- bare W(110) vs. amorphous Si3N4 (4.3 nm⁻² NH2, 4.3 nm⁻² NH), initial uptake of tetrakis(dimethylamido)hafnium after the inhibitor acetylacetone (enol) (100 Pa; a layer with a one-molecule gap in each cell wherever it stays), precursor pressure at the surface 10 Pa: transition-state theory on r2SCAN+rVV10 (no better than guessing on published processes) (remark: this method missed its lab check on sticking probabilities; first steps on ideal surfaces, not a film's selectivity; one patch of a glass that a learned potential made; the slab has a lower form; this approach missed its lab check on selectivity; uptake on W(110) is rough) log10 of the uptake rate on W(110) over that on Si3N4 (150 °C) -2.6, log10 of the uptake rate on W(110) over that on Si3N4 (250 °C) -2.5, log10 of the uptake rate on W(110) over that on Si3N4 (350 °C) -2.2